{"formula": "amorphous ternary oxide containing gallium and zinc in a mole ratio of 2 to 1", "case": "O atom (bonded to 2 Ga; 2.21 Å from the defect) at an O vacancy (charge +2; the missing O was bonded to 2 Ga and 1 Zn; nearest metals Zn at 2.2 Å, Ga at 2.7 Å, Ga at 3.3 Å, Ga at 3.5 Å and Zn at 3.5 Å)", "xc": "r2SCAN", "remark": "not checked against measurements; a learned potential made the glass; without the cell's charged background, about 0.2 eV higher per unit of positive charge; with the core hole its sign may differ", "initial-state O 1s binding-energy shift (relative to its element's mean in the defect-free film) [eV]": -0.72, "initial-state O 1s binding-energy shift (relative to the same atom without the defect) [eV]": -0.06}
{"formula": "wurtzite AlN", "sg": "P63mc", "case": "Mg on Al's site next to Zr on Al's site, charge 0, atom: N with 2 Al at 1.86 Å, 1 Zr at 1.99 Å and 1 Mg at 2.07 Å, 2.0 Å from the defect", "xc": "HSE06 ΔSCF on r²SCAN geometries", "remark": "such values missed their lab check", "core-level N 1s binding-energy shift (relative to the perfect crystal) [eV]": -0.40}
{"formula": "MgZnSe₂", "sg": "P4̄m2, no. 115", "case": "Ta(Mg), alloy with an ordered atomic arrangement", "xc": "G0W0@r²SCAN + r²SCAN+rVV10 relaxation energies", "remark": "spin-orbit coupling matters here, and is left out; less sure for a partly filled d or f shell; an unsure finite-size correction; the host's gap may be too narrow; not converged with the cell's size; not checked against measurements", "transition level above valence band (+3/+2) [eV]": 0.99}
{"formula": "Al(OH)₂(H₂O)-NHAl(OH)₂(H₂O) + HF₂⁻ + NH₄⁺ reaction (aqueous, Al-N cleavage, AlN cluster model)", "case": "with 3 extra waters treated explicitly, 1 mol L⁻¹ preassembled etchant, metal first coordinates the incoming group", "xc": "ωB97M-V/C-PCM//B3LYP-D4", "remark": "this method missed its lab check; the metal has fewer neighbors than in many solids, so may react far more easily than its film; the metal may hold too few waters; ωB97M-V's barriers on metals are below measured ones; forms with a further bridge, which can be much lower, were left out", "Gibbs energy barrier at 25 °C (largest rise from the reactants or any minimum reached first) [kJ/mol]": 38.0, "log10 of the Eyring rate per bond in s⁻¹ (25 °C, 1 mol/L of preassociated etchant)": 6.1}
{"formula": "bare ZrN(100)", "case": "ordered monolayer of the thiol C6H6S (R-SH → RS* + ½ H2, R = phenyl), 4.77 molecules per nm², 2 per cell", "xc": "rev-vdW-DF2", "remark": "not checked against measurements", "reaction energy per molecule (from the uncoated surface and the gas, negative if favourable) [eV]": -2.03, "reaction energy per area (from the uncoated surface and the gas, negative if favourable) [eV/nm²]": -9.7, "work function of the uncoated surface [eV]": 2.75}
{"formula": "amorphous ternary oxide containing indium and zinc in a mole ratio of 1 to 3", "case": "Zn atom (neighbours O at 1.97, 1.99, 2.00 and 2.00 Å; nearest metal Zn at 2.75 Å), quenched structure 6, no defects", "xc": "r2SCAN", "remark": "not checked against measurements; a learned potential made the glass", "initial-state Zn 1s binding-energy shift (relative to its element's mean in the defect-free film) [eV]": -0.27}
{"formula": "HCOOH(ads) on Rh(111) with an initial EtCp coverage of 1.9 per nm²", "case": "lateral cell area: 1.57 nm²", "xc": "RPBE//rev-vdW-DF2", "remark": "the same calculation in rev-vdW-DF2 missed its lab check on clean surfaces; an adsorbed state may be short-lived; the clean surface's cell may differ in width", "change in adsorption energy from the clean surface (positive if weaker) [eV]": 0.36}
{"formula": "α-Al₂O₃(0001) (initially bare) at a coverage of 7.3 HF/nm²", "case": "A = 1.37 nm² per surface cell", "xc": "rev-vdW-DF2//r²SCAN+rVV10", "remark": "a rebuilt layer, which a real surface needn't reach", "shift of the vacuum level from the unmodified surface (against the potential deep in the slab) [eV]": 0.76}